Computed values

crystal  symmetry  system  method  remark  result
cubic Y2O3  Ia-3  silicon–germanium complex (SiY–GeY), charge -2, C1 symmetry, local vibrational mode: the 3rd highest of 3, mainly a stretch of O-Si  HSE06 at r²SCAN's lattice  its lab check passed, but had no case like this  wave number within the harmonic approximation 721 cm^-1
4H-SiC  -  pair made of the carbon self-interstitial and a vanadium dopant on a silicon site, 4H polytype, charge +2, Cs symmetry, local vibrational mode: the 3rd highest of 3 found about its light atoms, mostly of atoms other than the defect's C, in a phonon gap  RPBE at r²SCAN's lattice  its lab check passed, but had no case like this; further local modes may be missing  wave number within the harmonic approximation 638 cm^-1
α-cristobalite SiO2(101) slab bearing 4.9 single silanols (≡Si-OH) per square nanometer of surface  -  band of the bend of OH bonded to Si (the higher in wavenumber of 2 such; one mode per cell) at the reacting site after the step O-SiH2I* + H2O → O-SiH2(OH)* + HI (earlier: SiH2I2 binds at O-H and loses I as HI), in-plane cell area of 1.6 nm²  r²SCAN+rVV10  such values missed their lab check in r2SCAN+rVV10; the product may have lower forms  wave number (harmonic) 1112 cm^-1; harmonic freq. (deuterated, H → D) 820 cm^-1
Ru(0001), with a quarter layer of O in hcp hollows (2×2)  -  band of the C-H stretch of CH bonded to two C and Ru (8 modes per cell) at the reacting site after the step RuCp2 → C10H9Ru* + H* (RuCp2 dissociates at a C-H bond of a ring), 1.0 nm² cell  rev-vdW-DF2  such values missed their lab check in r2SCAN+rVV10; the product may have lower forms  harmonic freq. (intensity-weighted avg.) 3140 cm^-1
2H-WSe2  -  phosphorus–chlorine complex (PSe–ClSe), 2H polytype, at the measured lattice, charge 0, C3v symmetry, local vibrational mode: the highest of 2  HSE06  -  wave number within the harmonic approximation 392 cm^-1
hydroxylated monoclinic HfO2(-111), with 2.3 terminal OH and 2.3 bridging OH per nm²  -  band of the Hf-O stretch of OH bonded to Hf (one mode per cell) at the reacting site before the step O-H* + Si(nPr)Cl3 → O-Si(nPr)Cl2* + HCl, 1.3 nm² cell  r²SCAN+rVV10  such values missed their lab check in r2SCAN+rVV10; less sure, as it couples to atoms that were held  wave number (harmonic) 540 cm^-1
2H-WS2  -  tantalum–nitrogen complex (TaW–NS), 2H polytype, at the measured lattice, charge 0, Cs symmetry, local vibrational mode: the 2nd highest of 4, mainly a stretch of Ta-N  PBEsol  -  wave number within the harmonic approximation 600 cm^-1
amorphous InGaZnO4 with 6.9 OH per nm²  -  band of the twist of CH2 bonded to C and O (3 modes per cell) at the reacting site after the step O-H* + Si(OEt)4 → O-Si(OEt)3* + EtOH, 1.2 nm² cell  r²SCAN+rVV10  such values missed their lab check in r2SCAN+rVV10; one small patch, and a learned potential made the glass; the product may have lower forms  harmonic freq. (intensity-weighted avg.) 1315 cm^-1
Ge  -  sulfur substitutional (SGe), at the measured lattice, charge 0, C3v symmetry, local vibrational mode: the only one, 2-fold degenerate  RPBE  the structure may be metastable in r2SCAN; may depend on the cell's size and k-points  wave number within the harmonic approximation 298 cm^-1
β-Si3N4(0001) with 6.0 NH2 and 6.0 NH per nm²  -  band of the bend of NH bonded to two Si (one mode per cell) at the reacting site after the step N-H* + SiPh(OMe)3 → N-SiPh(OMe)2* + MeOH, 1.5 nm² cell  rev-vdW-DF2  such values missed their lab check in r2SCAN+rVV10; the product may have lower forms  wave number (harmonic) 1208 cm^-1
alpha-quartz GeO2  P3121  P on Ge's site next to a vacancy of O, charge -1, C1 symmetry, local vibrational mode: the 3rd highest of 7, mostly of atoms other than the defect's P, in a phonon gap  RPBE at r²SCAN's lattice  its lab check passed, but had no case like this  wave number within the harmonic approximation 638 cm^-1
OH–Si(111) with one OH on every atop site  -  band of the Si-O stretch of OH bonded to Si (5 modes per cell) at the reacting site before the step O-H* + SiMe3(NMe2) → O-SiMe3* + HNMe2, in-plane cell area of 1.2 nm²  r²SCAN+rVV10  an idealized termination  harmonic freq. (intensity-weighted avg.) 833 cm^-1; harmonic freq. (deuterated, H → D) 834 cm^-1
hexagonal La2O3  P-3m1  silicon–silicon complex (SiLa–SiLa), charge 0, C1 but nearly Cs symmetry, local vibrational mode: the 3rd highest of 6  RPBE at r²SCAN's lattice  its lab check passed, but had no case like this  wave number within the harmonic approximation 798 cm^-1
wurtzite AlN  P63mc  B on Al's site next to Hf on Al's site, charge +1, C1 symmetry, local vibrational mode: the 2nd highest of 2, mostly of atoms other than the defect's B, in a phonon gap  r2SCAN  its lab check passed, but had no case like this  wave number within the harmonic approximation 595 cm^-1
bare Rh(111)  -  gain peak (mostly the umbrella of CH3 bonded to two Rh) in the infrared difference spectrum (after less before, reacting groups only, field normal to the surface, 20 cm-1 line width) of the step OMe* → O* + CH3* (earlier: OMe is adsorbed alone), 1.0 nm² cell  r²SCAN+rVV10  such values missed their lab check in r2SCAN+rVV10; the product may have lower forms  wave number (harmonic) 1271 cm^-1
2H-MoS2  P63/mmc  F on S's site next to O on S's site, 2H polytype, at the measured lattice, charge -1, Cs symmetry, local vibrational mode: the 2nd highest of 4  RPBE  may lie within the host's longitudinal optical band  wave number within the harmonic approximation 483 cm^-1
Si0.5Ge0.5(100) in which the dimer Si carries OH and the dimer Ge carries H, alternating sides along the row  -  band of the Si-O stretch of OH bonded to Si (mixed with the bend of OH bonded to Si; motion of the slab's own bonds; one mode per cell) at the reacting site after the step O-H* + Hf(NMe2)4 → O-Hf(NMe2)3* + HNMe2, in-plane cell area of 1.2 nm²  r²SCAN+rVV10  one random arrangement of the alloy; the product may have lower forms  wave number (harmonic) 802 cm^-1
gallium arsenide (GaAs)  -  vacancy–silicon complex (VAs–SiGa), charge 0, Cs symmetry, local vibrational mode: the highest of 3  r2SCAN  -  wave number within the harmonic approximation 320 cm^-1; harmonic vibrational frequency (64-site supercell, single k-point) 318 cm^-1; harmonic LVM frequency ω with ³⁰Si instead of ²⁸Si as the defect Si atom 312 cm^-1
hydroxylated (1-102) surface of α-Al2O3 at OH coverages of 4.1 nm⁻² (terminal) and 4.1 nm⁻² (bridging)  -  band of the O-H stretch of OH bonded to Al (4 modes per cell) at the reacting site before the step O-H* + HfCl4 → O-HfCl3* + HCl, in-plane cell area of 1.2 nm²  PBEsol  such values missed their lab check in r2SCAN+rVV10  harmonic freq. (intensity-weighted avg.) 3758 cm^-1
bare Ir(111)  -  band of the bend of IrH bonded to 9 Ir (the higher in wavenumber of 2 such; one mode per cell) at the reacting site after the step Pt(MeCp)Me3 → C9H15Pt* + H* (Pt(MeCp)Me3 dissociates at a C-H bond of the ring's methyl), 1.0 nm² cell  PBEsol  such values missed their lab check in r2SCAN+rVV10; the product may have lower forms  wave number (harmonic) 441 cm^-1
wurtzite GaN  P63mc  P on N's site next to interstitial Be, charge +2, Cs symmetry, local vibrational mode: the 3rd highest of 6, mostly of atoms other than the defect's Be, in a phonon gap  RPBE at r²SCAN's lattice  its lab check passed, but had no case like this  wave number within the harmonic approximation 497 cm^-1
HfSiO4  I41/amd  silicon–silicon complex (SiHf–SiHf), charge +3, C1 symmetry, local vibrational mode: the 2nd highest of 4 found about its light atoms, in a phonon gap  HSE06 at r²SCAN's lattice  its lab check passed, but had no case like this; further local modes may be missing  wave number within the harmonic approximation 760 cm^-1
β-Ga2O3  C2/m  sulfur–magnesium complex (SO–MgGa), charge +3, at a 6-fold site of Ga and a 3-fold site of O, C1 symmetry, local vibrational mode: the 2nd highest of 2, mainly a stretch of O-S  r2SCAN  its lab check passed, but had no case like this; may lie within the host's longitudinal optical band  wave number within the harmonic approximation 836 cm^-1; harmonic frequency with ³⁴S substituted for the defect's ³²S 829 cm^-1
uncovered (111) face of aluminum  -  band of the rock of CH3 bonded to Si (the higher in wavenumber of 2 such; one mode per cell) at the reacting site after the step SiMe3* → SiMe2* + Me* (earlier: SiMe3(NMe2) dissociates at its bond to NMe2), in-plane cell area of 1.1 nm²  rev-vdW-DF2  such values missed their lab check in r2SCAN+rVV10; the product may have lower forms  wave number (harmonic) 826 cm^-1